Calculated properties

| Compound | Case | Theory | Remark | Result |
|---|---|---|---|---|
| interstitial O near the interface of SiO2 on the polar faces of Al0.25Ga0.75N | 5.1 Å into the Al0.25Ga0.75N from interface 2, the N face, (000-1), of Al0.25Ga0.75N against SiO2, bonded to 2 Al + 2 Ga at charge +2, bonded to 3 Al at charge -2 | HSE | one site in one model; includes a wider rearrangement of the stack; the defect moves or rebonds away from this site; this method missed its lab check | ε(+2/+1) − E_VBM, Al0.25Ga0.75N 1.14 eV; distance below the Al0.25Ga0.75N CBM of the Fermi level at which charge states +2 and +1 have equal formation energy 2.57 eV; defect level (+2/+1) above E_V of a-SiO2 2.09 eV; thermodynamic transition level (+2/+1), energy below the conduction band minimum of amorphous SiO2 5.38 eV; ε(+1/0) − E_VBM, Al0.25Ga0.75N 1.60 eV; distance below the Al0.25Ga0.75N CBM of the Fermi level at which charge states +1 and 0 have equal formation energy 2.12 eV |
| vacancy on the Ga site near the interface of Si3N4 on both polar surfaces of Al0.25Ga0.75N | 0.7 Å into the Al0.25Ga0.75N from interface 1, the metal face, (0001), of Al0.25Ga0.75N against Si3N4, at a site bonded to 4 N | r²SCAN | one site in one model; one charge is only metastable; includes a wider rearrangement of the stack; the same calculation in HSE06 missed its lab check | ε(+2/+1) − E_VBM, Al0.25Ga0.75N -0.02 eV |